First-principles data

## Ba₂ZnAs₂ [#72], (310)-oriented surface
DFT (r2SCAN) results
surface energy: 0.49 J/m²

## Mg₃N₂ [#160], (11-20)-oriented surface
DFT (r2SCAN) results
surface energy: 1.46 J/m²

## TiMo₂C₂ [#164], (10-13)-oriented surface
DFT (PBEsol) results
surface energy: 2.82 J/m²

## Mo₅IrB₄ [#83], (100)-oriented surface
DFT (r2SCAN) results
surface energy: 3.17 J/m²

## Sc₂Ge₂O₇ [#96], (201)-oriented surface
r²SCAN+rVV10 results
surface energy: 1.50 J/m²

## KLiLu₂O₄ [#164], (0001)-oriented surface
DFT (r2SCAN) results
surface energy: 0.50 J/m²

## Ca3WO6 [Pc], (110) surface
r²SCAN+U results
surface energy: 1.15 J/m²

## BaSnP₂S₆ [#4], (10-1)-oriented surface
DFT (r2SCAN) results
surface energy: 0.18 J/m²

## La₃InPo₆ [#36], (110)-oriented surface
DFT (r2SCAN) results
surface energy: 0.33 J/m²

## Os₄AlSi₃ [#146], (10-11)-oriented surface
DFT (r2SCAN) results
surface energy: 2.55 J/m²

## TaMo₄N₃ [#187], (10-13)-oriented surface
DFT (r2SCAN) results
surface energy: 2.91 J/m²

## GaSn2Br5 [I4/mcm], (111) surface
r²SCAN+rVV10 results
remark: perhaps lowered by a distortion
surface energy: 0.22 J/m²

## BaLaNb₂O₃N₃ [#1], (10-1)-oriented surface
DFT (r2SCAN) results
surface energy: 1.41 J/m²

## NiAs-type VTe [#194], (10-12)-oriented surface
DFT (r2SCAN) results
surface energy: 0.76 J/m²

## Pt₅AgP [#123], (113)-oriented surface
r²SCAN+rVV10 results
surface energy: 1.79 J/m²

## orthorhombic Ti₃Sn, (221)-oriented surface
DFT (r2SCAN) results
surface energy: 1.62 J/m²

## MgHgSi [#216], (331)-oriented surface
DFT (r2SCAN) results
surface energy: 0.62 J/m²

## Re4Os4Ge13 [C2/c], (001) surface
DFT (r2SCAN) results
remark: may be polar
surface energy: 1.54 J/m²

## Ba₄ZnGa₁₂Ge₄P₆ [#217], (321)-oriented surface
DFT (r2SCAN) results
remark: may be polar
surface energy: 0.91 J/m²

## GeAsTe [#52], (001)-oriented surface
DFT (r2SCAN) results
surface energy: 0.04 J/m²

## Ge(TeO3)2 [P21/c], (11-1) surface
r²SCAN+rVV10 results
surface energy: 0.84 J/m²

## GeSi₇C₈ [#186], (21-30)-oriented surface
DFT (r2SCAN) results
remark: may be polar
surface energy: 3.05 J/m²

## Zn₄Si₈O₁₇(BO₃)₂ [#1], (01-1)-oriented surface
DFT (r2SCAN) results
surface energy: 1.05 J/m²

## SnSi₂N₂ [#36], (310)-oriented surface
DFT (r2SCAN) results
surface energy: 1.54 J/m²